Simulation summary

Sr2GeN2F2 in P-3m1 by DFT (PBEsol) => bulk modulus B 62 GPa
ZrMg6O8 in Fm-3m, No. 225 by vdW-DF2 => bulk modulus B 121 GPa
HfAg3NaS4 in P-43m, No. 215 by DFT (PBEsol) => bulk modulus B 39 GPa
AgCuV3 in Cmcm, No. 63 by PET-OMat-S (machine-learned potential) => bulk modulus B 147 GPa
CaScLi2Ga2 in P-3m1 by HISS => bulk modulus B 42 GPa
GaMgLi2 in Fm-3m, No. 225 by HSE12s => bulk modulus B 34 GPa
In3AgLa2 in P3m1, No. 156 by PET-MAD-S 1.6 (machine-learned potential) => bulk modulus B 61 GPa
Bi2ZrCu2 in P-3m1, No. 164 by HSE12 => bulk modulus B 36 GPa
GaB2As2Sb in I-4m2, No. 119 by DFT-LDA => bulk modulus B 105 GPa
Si2SO3 in C2 by DFT (PBEsol) => bulk modulus B 29 GPa
In5P3As2 in R3m by DFT (PBEsol) => bulk modulus B 62 GPa
CoNiCu in I4mm by hybrid DFT (HSE06) => bulk modulus B 143 GPa